DFT results

With DFT (r2SCAN), we obtain for Si at the Σ11 (332)[1-10] symmetric tilt grain boundary in bcc Mo (substituting for Mo, 1.07 solute atoms per nm²) a nearest-neighbor Si-Mo distance (shortest) of 2.51 Å, a net atomic charge of the Si solute from Bader analysis of -0.64 e and a normal expansion relative to the clean grain boundary of -0.05 Å. With B2GP-PLYP-D3(BJ)//ωB97X-D3(BJ), we obtain for the gas-phase electron-impact dissociative ionization e + InCl2(OH2) → InCl(OH2)⁺ + Cl + 2e (remark: not checked against measurements) a 0 K thermochemical threshold energy of 10.61 eV. With optB88-vdW//rev-vdW-DF2, we obtain for the elementary step SiClOC(CH3)(CHC(CH3)(O))* → acac* + SiCl* over the Ni/Si-terminated NiSi(111) slab (acac: acetylacetonate) (remark: the same calculation in rev-vdW-DF2 missed its lab check; the barrier may be too low, as DFT didn't follow the whole path) an energy barrier for the surface reaction from the adsorbed initial state of 0.62 eV. Calculations on gaseous GeCl2(OH2) (name: aquadichlorogermanium) with binary-encounter-Bethe (BEB) theory on Hartree-Fock orbitals with an ωB97M-V threshold (remark: not checked against measurements) yield a rate coefficient for ionization by electron impact (Maxwell–Boltzmann distribution, k_BT_e = 2 eV) of 2.9e-16 m³/s, a rate coefficient for ionization by electron impact (Maxwell–Boltzmann distribution, k_BT_e = 3 eV) of 2.5e-15 m³/s, a rate coefficient for ionization by electron impact (Maxwell–Boltzmann distribution, k_BT_e = 5 eV) of 1.6e-14 m³/s and a rate coefficient for ionization by electron impact (Maxwell–Boltzmann distribution, k_BT_e = 10 eV) of 8.5e-14 m³/s. With HSE06-D3(BJ)//r2SCAN+rVV10, we obtain for the etch step PF3(g) → F (on 1 In and 1 Zn) + PF2 (on 1 O) (PF3 breaking its P-F bond) on unterminated a-InGaZnO4 slab (1.16 nm² surface cell) (remark: not checked against measurements; one patch of a glass that a learned potential made) a reaction barrier measured from the adsorbed initial state of 0.46 eV, an energy of the transition state with respect to the infinitely separated reactants of -0.17 eV, an E_a (reverse) of 1.21 eV and an overall activation barrier ΔE‡ (largest uphill difference between any state and a subsequent one) of 0.46 eV. Calculations on the (116)[1-10] symmetric tilt GB in C11b-structured MoSi2 with DFT (r2SCAN) (remark: not checked against measurements) yield a work of separation of 3.97 J m⁻². Calculations on the reaction [C2H6N]* + Mo(C6H6)2 → [C2H6N]Mo(C6H6)* + C6H6 at a full inhibitor layer of bis(dimethylamino)dimethylsilane (bound by SiMe2(NMe2)2 → SiC4H12N* + C2H6N*; 1.1 per nm²), less one molecule per cell, on bare TiN(100) (1.78 nm² cell, gas at 10 Pa) with transition-state theory on optB88-vdW//r2SCAN+rVV10 (remark: not checked against measurements; a structure isn't fully relaxed; from a constrained structure, not a true saddle; its electronic state is in doubt; with estimated vibrations) yield a log10 of the net rate per site in s⁻¹ at 150 °C, ignoring competing reactions of -15.9, a log10 of the net rate per site in s⁻¹ at 250 °C, ignoring competing reactions of -12.8 and a log10 of the net rate per site in s⁻¹ at 350 °C, ignoring competing reactions of -10.7. Calculations on an isolated pair of neutral Ti and Cr atoms (lowest electronic state found, head-on collision, by centre-of-mass energy) with scalar-relativistic Hartree-Fock (remark: not checked against measurements) yield a closest-approach distance at 10 eV of 1.493 Å, a closest-approach distance at 30 eV of 1.176 Å, a closest-approach distance at 100 eV of 0.900 Å, a closest-approach distance at 300 eV of 0.694 Å, a closest-approach distance at 1000 eV of 0.501 Å and a closest-approach distance at 3000 eV of 0.3346 Å. With HSE06 on r2SCAN geometries, we obtain for an O atom (bonded to 3 In and 1 Zn; 3.10 Å from the defect) at an O vacancy holding one H (charge -1; as H on metal; the missing O was bonded to 3 In; nearest metals In at 2.1 Å, In at 2.1 Å, In at 2.2 Å, Ga at 3.3 Å and In at 3.3 Å) in amorphous In-Ga-Zn oxide (In:Ga:Zn = 2:1:2) (remark: such values missed their lab check; a learned potential made the glass; metals trap two of the electrons, and in HSE06 such forms are almost never as stable as charge +1) a ¹⁷O quadrupole coupling C_Q (eQV_zz/h) of -2.44 MHz. With rev-vdW-DF2//r2SCAN+rVV10, we obtain for the reaction Si-H* + PCl3 → Si-PCl2* + HCl on hydrogen-terminated silicon (110) surface with one H atom on each topmost Si (1.25 nm² supercell) (remark: r2SCAN+rVV10 missed its lab check on barriers) an energy barrier with respect to the adsorbed state of 1.82 eV and an energy of the transition state with respect to the separated reactants of 1.52 eV. Calculations on an N atom (in C12H31N4W; bonded to 2 C and W) of reacted W(NtBu)2(NMe2)2 (turned into C12H31N4W (with H from the slab, on O)) on alpha-quartz SiO2(0001) bearing 9.7 geminal silanol groups per square nanometer (areal coverage of 0.70 per square nanometer) with HSE06 ΔSCF on r2SCAN+rVV10 geometries (remark: its lab check passed, but had no case like this; other products may be lower) yield a binding energy E_b of the nitrogen 1s level with respect to the vacuum level of the surface without adsorbates (calibrated to one measured line) of 402.96 eV. Calculations on Sm-for-Hf substitution at the (010)-plane 180° ferroelectric domain wall in o-phase (Pca2_1) Hf0.5Zr0.5O2 (Pbca-type DW (tetragonal-mode reversal, no polar-layer shift), alternating (001) cation planes, charge state -1, defect site (0, 0, 0) of the nonpolar parent, 53 Å² of DW per defect, DW migration with O crossing the cation plane) with PBEsol on r2SCAN+rVV10 geometries (remark: not checked against measurements; uncorrected for its images' field, which can attract the wall) yield a migration barrier for the domain-wall step through the defect, easier direction of 0.773 eV, a domain-wall step barrier through the defect, harder direction of 0.834 eV, a maximum cumulative energy rise as the domain wall passes the defect, easier direction of 0.809 eV and a maximum cumulative energy rise as the domain wall passes the defect, harder direction of 0.863 eV. Calculations on the reaction cyclo[CH(O)CHCHCHCHCHCHCH]* → cyclo[CHCHCHCHCHCHCHCH]* + O* on Cu(111) with RPBE//rev-vdW-DF2 (remark: not checked against measurements) yield a reaction energy with each species adsorbed separately of -0.60 eV. Calculations on the reaction Ru(PF3)* → Ru* + PF3* on Ru(0001) precovered with 5.9 CO per nm² (surface cell area 1.02 nm²) with rev-vdW-DF2 yield a Ru-P bond length in the transition state (breaking bond) of 3.31 Å, a ν_imag of the transition state (magnitude, slab frozen) of 23 1/cm, a net Bader charge of the adsorbate at the transition state of 0.31 e and a zero-point energy contribution to the forward activation barrier of -0.03 eV. With rev-vdW-DF2, we obtain for the elementary step CHOH* → COH* + H* at the Si/Ti-terminated (0001) surface of Ti5Si3 (remark: the program warned about an electronic state; the saddle is mainly another motion than the bond's breaking) a C-H bond length in the transition state (breaking bond) of 1.24 Å, a ν_imag of the transition state (magnitude, slab frozen) of 269 1/cm, a net Bader charge of the adsorbate at the transition state of -1.24 e and a zero-point energy contribution to the forward activation barrier of -0.08 eV. With optB88-vdW//rev-vdW-DF2, we obtain for the reaction SiCl2N(C(CH3)(NCH3))(CH3)* → Me-amd* + SiCl2* on Si-terminated CoSi2(111) (Me-amd: N,N'-dimethylacetamidinate) (remark: not checked against measurements) a reaction energy with each species adsorbed separately of 0.45 eV. Calculations on near-interfacial O_i defect in an a-Al2O3/a-InGa3Zn2O8 stack (6.4 Å into the amorphous InGa3Zn2O8 from interface 2, bonded to 1 O at charge +2, bonded to 1 Ga + 2 In + 1 Zn at charge -2) with hybrid DFT (HSE06) (remark: one site in one model) yield a M_tot (spin) for charge state +1 of 1 Bohr magnetons, a shortest bond length of the O atom, to O, charge state +1 of 1.296 Å, an intrinsic atomic orbital charge, O atom, q = +1 of -0.28 e and a Hirshfeld spin on the main spin-bearing atom, O, q = +1 of 0.54 Bohr magnetons. With DD-RSH-CAM, we obtain for substitutional As on the Ga site in GaSb-I (remark: an unsure finite-size correction; spin-orbit coupling matters here, and is left out) an E(+/0) - E_VBM of 0.41 eV and an E_CBM - E(+/0) of 0.60 eV. Calculations on a free pair of neutral beryllium and arsenic atoms (lowest-lying electronic state obtained) with scalar-relativistic r2SCAN yield an energy separation of the two lowest-lying electronic configurations found at an internuclear distance of 1.3 Å of 0.45 eV, an energy separation of the two lowest-lying electronic configurations found at an internuclear distance of 1.4 Å of 0.12 eV, an energy separation of the two lowest-lying electronic configurations found at an internuclear distance of 1.5 Å of 0.61 eV, an energy separation of the two lowest-lying electronic configurations found at an internuclear distance of 1.6 Å of 0.98 eV, an energy separation of the two lowest-lying electronic configurations found at an internuclear distance of 1.8 Å of 0.37 eV and an energy separation of the two lowest-lying electronic configurations found at an internuclear distance of 2 Å of 0.12 eV. With rev-vdW-DF2, we obtain for the band of the Al-N stretch of NH2 bonded to Al (mixed with the motion of the slab's own bonds; one mode per cell) at the reacting site after the step N-H* + SiMe3(NMe2) → N-SiMe3* + HNMe2 on AlN(10-10), with one NH2 on each top Al and one H on each top N (0.9 nm² cell) (remark: the product may have lower forms) an average length of the stretching bonds of 1.843 Å. Calculations on the aqueous cleavage of the Si-Si bond of Si(OH)3-SiH3 (a cluster model of silicon) by HF (2 further explicit waters, etchant at 1 mol/L, associative path) with ωB97M-V/SMD//B3LYP-D4 (remark: this method missed its lab check) yield an electronic energy ΔE of the prereaction complex referenced to the free reactants of -33.5 kJ/mol, an electronic energy change from the isolated reactants to the first TS (silicon–fluorine bond formation and 2 hydrogen transfers) of -5.4 kJ/mol, an electronic energy of the intermediate (IM, adduct) relative to the separated-reactant asymptote of -16.0 kJ/mol, an electronic energy of the second transition state relative to the separated reactants (Si-Si breaks and 2 H transfers) of 28.5 kJ/mol and an electronic energy of the product complex relative to the isolated reactants of -168.9 kJ/mol. Calculations on the gas-phase dissociative ionization e⁻ + SnHEt2 → SnHEt + C2H5⁺ + 2 e⁻ with ωB97M-V//ωB97X-D3(BJ) (remark: not checked against measurements) yield a 0 K thermochemical threshold energy of 9.53 eV. With PBEsol + Boltzmann transport with a constant mean free path, we obtain for CsHg2 (Imma) (r2SCAN structure, axes a < b < c) (remark: the same calculation in r2SCAN missed its lab check) an effective carrier density derived from the magnitude of the averaged Hall coefficient at 295 K of 3.56 ×10²² cm⁻³ and a carrier Hall mobility normalised to a mean free path of 1 nm at 295 K of 0.622 cm²/(V s). Calculations on the reaction Pt(MeCp)(CH3)* → Pt(MeCp)* + CH3* on Pt(111) with rev-vdW-DF2 yield a Pt-C bond length in the transition state (breaking bond) of 2.16 Å, a ν_imag of the transition state (magnitude, slab frozen) of 236 1/cm, a net Bader charge of the adsorbate at the transition state of 0.14 e and a zero-point energy contribution to the forward activation barrier of -0.07 eV. Calculations on Al-doped rutile TiO2 with 2 Al replacing Ti and 1 O vacancy per 16 formula units (lowest-energy configuration found, (100) film coherently strained to RuO2, space group P1, ideal rutile axes) with PBEsol on r2SCAN+rVV10 geometries (remark: not checked against measurements; the rutile cell can't hold a distortion that may lower it) yield a mean Born effective charge Z*_aa of Al of 4.01 e, a mean Born effective charge Z*_bb of Al of 3.99 e, an average dynamical effective charge of aluminum in the c direction of 3.53 e, a mean Born effective charge Z*_aa of Ti of 5.60 e, a mean Born effective charge Z*_bb of Ti of 5.54 e and an average dynamical effective charge of titanium in the c direction of 6.38 e. With HSE06 on r2SCAN geometries, we obtain for a Ga atom (bonded to 4 O; 3.35 Å from the defect) at an O vacancy holding two H (charge 0; as two H on metals; the missing O was bonded to 2 In and 2 Zn; nearest metals Zn at 1.8 Å, In at 2.2 Å, In at 2.4 Å, Zn at 3.0 Å and Ga at 3.4 Å) in non-crystalline In–Ga–Zn oxide with [In]:[Ga]:[Zn] = 1:1:2 (remark: such values missed their lab check; a learned potential made the glass) a C_Q(⁷¹Ga) of 16.8 MHz. With PBE0-D3(BJ)/SMD//B3LYP-D4, we obtain for the aqueous cleavage of the Si-N bond of Si(NH2)3-NH2 (a cluster model of silicon nitride) by HF2⁻ (3 further explicit waters, etchant at 1 mol/L, associative path) (remark: this method missed its lab check) a G_rel of the reactant complex (RC) at 25 °C, with the infinitely separated reactants set to zero of 11.5 kJ/mol, a ΔG_TS1 relative to the sum of the isolated reactants (Si–F bond making, T = 25 °C) of 35.2 kJ/mol, a G(first intermediate, adduct) − G(separated reactants) at 25 °C of -22.5 kJ/mol, a Gibbs free energy of the second intermediate (adduct) relative to the separated reactants at 25 °C of -22.9 kJ/mol, a Gibbs free energy change ΔG on going from the separated reactants to the second TS (Si–N scission) at 25 °C of 2.0 kJ/mol and a Gibbs free energy of the product complex relative to the separated reactants at 25 °C of -59.9 kJ/mol. With harmonic transition-state theory on optB88-vdW//rev-vdW-DF2, we obtain for the elementary step MoF6* + SiH3* → MoF5* + SiH3F* on Si-terminated Mo3Si(110) (remark: the same calculation in rev-vdW-DF2 missed its lab check on barriers; DFT didn't follow the whole path; further bonds break past the saddle) a log10 of the forward rate coefficient in s⁻¹ per surface site at 200 °C, for unit coverages of the reactants of 5.4, a log10 of the forward rate coefficient in s⁻¹ per surface site at 300 °C, for unit coverages of the reactants of 6.5, a log10 of the forward rate coefficient in s⁻¹ per surface site at 400 °C, for unit coverages of the reactants of 7.2 and a common logarithm of the rate constant of the back reaction in s⁻¹ per site, at 300 °C and unit coverages of -3.9. Calculations on a freestanding (011)-oriented HfO2 thin film 8 cation layers thick, cut from the ferroelectric orthorhombic Pca2_1 phase (unpassivated film, in-plane lattice biaxially strained by -1.5%, c is the polar axis, surface names follow its pre-relaxation polarization) with r2SCAN+rVV10 (remark: not checked against measurements) yield an energy of the corresponding bulk at the same strain with respect to unstrained monoclinic (P21/c) bulk of 64.5 meV per cation. Calculations on a pair made of interstitial H and substitutional In on the Sn site in tetragonal rutile SnO2 (minimum-energy configuration at every charge state) with DD-r2SCAN (remark: the supercell may bias an open shell's anisotropy; not checked against measurements) yield a lowest of the three principal elastic dipole components, charge +1, Fermi level pinned to the VBM (positive = lattice dilation) of 1.1 eV, an intermediate principal value of the elastic dipole tensor (positive = expansive) for charge state +1, Fermi level at the VBM of 10.8 eV and a largest elastic dipole eigenvalue at charge +1, Fermi energy at the valence-band maximum (positive if the lattice expands) of 18.8 eV. With transition-state theory on PBE0-D3(BJ), we obtain for the gas-phase reaction PtCp2 + H2O → PtCp(OH) + CpH (remark: not checked against measurements; the saddle lies below the separated products; the barrier from the reactants' complex may be much higher) a log10 of the pseudo-first-order rate constant in s⁻¹ at 100 Pa of co-reactant and 200 °C of -4.4, a log10 of the pseudo-first-order rate constant in s⁻¹ at 100 Pa of co-reactant and 300 °C of -2.2 and a log10 of the pseudo-first-order rate constant in s⁻¹ at 100 Pa of co-reactant and 400 °C of -1.4. With ωB97X-D3(BJ), we obtain for gaseous FeCl(CO)3⁻ (triplet, anion of: tricarbonylchloroiron) a Fe partial atomic charge (Hirshfeld) of -0.07 e, a Cl partial atomic charge (Hirshfeld) of -0.43 e, a Hirshfeld charge on each CO ligand of -0.16 e, an integrated spin density on the Fe atom (Hirshfeld partitioning) of 2.01, an integrated spin density on the Cl atom (Hirshfeld partitioning) of 0.12 and a net spin population on each carbon monoxide ligand by Hirshfeld partitioning of -0.04.